{"formula": "4H-carborundum", "case": "W_Si center, at a cubic (k) Si lattice site, total spin moment 0 μB in the +2 charge state and 1 μB in the +1 charge state", "xc": "DD-r2SCAN + one-dimensional multiphonon theory with HSE06 coupling", "remark": "other routes probably dominate; such values missed their lab check badly, and real capture can be far faster", "direct multiphonon-emission cross section for valence-band hole capture at 300 K, q = +1 [cm²]": 4.8e-22}
{"formula": "β-gallium sesquioxide", "case": "As_O center, at the O site with 4 Ga neighbors (average distance 2.01 Å), spin moment 1 μB in the +4 charge state and 0 μB in the +3 charge state", "xc": "HSE06 + one-dimensional multiphonon theory", "remark": "it has rearranged away from the named sites; one charge is never the lowest (negative U); an unsure charge correction; one vibration describes it poorly; other routes probably dominate; such values missed their lab check badly, and real capture can be far faster", "electron trapping cross-section at 300 K, direct multiphonon mechanism, trap charge +4 before capture [cm²]": 1.1e-17, "electron trapping cross-section at 150 K, direct multiphonon mechanism, trap charge +4 before capture [cm²]": 9.8e-18, "electron trapping cross-section at 450 K, direct multiphonon mechanism, trap charge +4 before capture [cm²]": 1.7e-17, "direct multiphonon rate coefficient for electron capture at T = 300 K into the defect with initial charge q = +4 [cm³/s]": 2.4e-10, "local Arrhenius activation energy of the electron-capture cross-section σn at about 300 K, trap charge +4 before capture [eV]": 0.02}
{"formula": "alpha-gallium mononitride", "case": "Rh_Ga center, M_tot = 2 μ_B at q = 0, M_tot = 3 μ_B at q = -1", "xc": "HISS + one-dimensional multiphonon theory with HSE06 coupling", "remark": "from an extrapolated curve; other routes probably dominate; depends on where the coupling is taken; such values missed their lab check badly, and real capture can be far faster", "direct multiphonon-emission cross section for valence-band hole capture at 300 K, q = -1 [cm²]": 9.1e-22}
{"formula": "β-trisilicon tetranitride", "case": "Siᵢ center, M_tot = 0 μ_B at q = +2, M_tot = 1 μ_B at q = +1", "xc": "r2SCAN + one-dimensional multiphonon theory with HSE06 coupling", "remark": "such values missed their lab check badly, and real capture can be far faster", "direct multiphonon-emission cross section for valence-band hole capture at 300 K, q = +1 [cm²]": 3.1e-21}
{"formula": "monoclinic HfO2", "sg": "P21/c", "case": "As on Hf's site, net spin 1 μB at charge 0 and 0 μB at charge -1", "xc": "r2SCAN + one-dimensional multiphonon theory with HSE06 coupling", "remark": "one charge is never the lowest (negative U); the host also self-traps holes; from an extrapolated curve; other routes probably dominate; near or past the s-wave limit, so it only shows fast capture; such values missed their lab check badly, and real capture can be far faster", "direct multiphonon-emission cross section for valence-band hole capture at 300 K, q = -1 [cm²]": 3.6e-14}
{"formula": "monoclinic ZrO2", "sg": "P21/c", "case": "Ca on Zr's site, net spin 0 μB at charge 0 and 1 μB at charge -1", "xc": "HSE06 + one-dimensional multiphonon theory", "remark": "one charge is never the lowest (negative U); the carrier changes its orbital on the way; one vibration describes it poorly; from an extrapolated curve; such values missed their lab check badly, and real capture can be far faster", "electron trapping cross-section at 300 K, direct multiphonon mechanism, trap charge 0 before capture [cm²]": 5.7e-16, "electron trapping cross-section at 150 K, direct multiphonon mechanism, trap charge 0 before capture [cm²]": 6.9e-16, "electron trapping cross-section at 450 K, direct multiphonon mechanism, trap charge 0 before capture [cm²]": 5.4e-16, "direct multiphonon rate coefficient for electron capture at T = 300 K into the defect with initial charge q = 0 [cm³/s]": 3.8e-09, "local Arrhenius activation energy of the electron-capture cross-section σn at about 300 K, trap charge 0 before capture [eV]": 0.00}
{"formula": "quartz (silicon(IV) oxide)", "sg": "P3₂21, No. 154", "case": "Hᵢ–As_Si pair, M_tot = 0 μ_B at q = +2, M_tot = 1 μ_B at q = +1", "xc": "DD-r2SCAN + one-dimensional multiphonon theory with HSE06 coupling", "remark": "it has rearranged away from the named sites; one charge is never the lowest (negative U); the pair isn't bound at some charges; one vibration describes it poorly; other routes probably dominate; depends on where the coupling is taken; such values missed their lab check badly, and real capture can be far faster", "electron trapping cross-section at 300 K, direct multiphonon mechanism, trap charge +2 before capture [cm²]": 6.5e-22}
{"formula": "diamond cubic elemental silicon", "case": "C_Si–Au_Si pair, M_tot = 1 μ_B at q = 0, M_tot = 2 μ_B at q = -1", "xc": "HSE06 + one-dimensional multiphonon theory", "remark": "the spin is unsure; other routes probably dominate; such values missed their lab check badly, and real capture can be far faster", "electron trapping cross-section at 300 K, direct multiphonon mechanism, trap charge 0 before capture [cm²]": 7.9e-22, "electron trapping cross-section at 150 K, direct multiphonon mechanism, trap charge 0 before capture [cm²]": 1.3e-23, "electron trapping cross-section at 450 K, direct multiphonon mechanism, trap charge 0 before capture [cm²]": 8.9e-21, "direct multiphonon rate coefficient for electron capture at T = 300 K into the defect with initial charge q = 0 [cm³/s]": 1.6e-14, "local Arrhenius activation energy of the electron-capture cross-section σn at about 300 K, trap charge 0 before capture [eV]": 0.16}